[one-shot HSE06 on r2SCAN+rVV10 orbitals and geometries] freestanding (001)-oriented brookite (Pbca) TiO2 film 6 cation layers thick, indexed on a 9.2 × 5.4 × 5.1 Å cell, with 2 × (O added as a peroxide) on each face per 50 Å² cell (remark: not checked against measurements; these methods wrongly put other TiO2 phases below rutile): energy relative to bulk rutile (P42/mnm) and isolated O2 at 0 K = 347.6 meV per cation, E_bulk(parent crystal) − E_bulk(rutile, P42/mnm) = -42.7 meV per cation